SrMgAuSn₂ [I-4m2]
functional: r²SCAN
states at the Fermi level per eV per atom of its element (Sr 4d): 0.19
states at the Fermi level per eV per atom of its element (Au 5d): 0.073
states at the Fermi level per eV per atom of its element (Sn 5s): 0.028
states at the Fermi level per eV per atom of its element (Sn 5p): 0.32